tetragonal Ba$_{2}$AgSbO$_{6}$ [I4/m] (ε_[001] = -2.4%, uniaxial) was studied in HSE06, where its m$_{e}$* equals 2.32 mₑ.
Within r2SCAN+rVV10, Mo3Rh4Ir [Cmm2] is found to have an atomic volume of 14.3 Å³ per atom.
monoclinic HfTiVSe$_{6}$ [Cm] (under uniaxial strain of +3% in the [010] direction, other dimensions fixed) was studied in HSE06+D3(BJ), where its magnetic moment equals 0.16 μB per atom.
cubic CaRhAs [P2$_{1}$3] (under 2 GPa) was studied in GGA-PBEsol, where its atomic volume equals 20.7 Å³ per atom.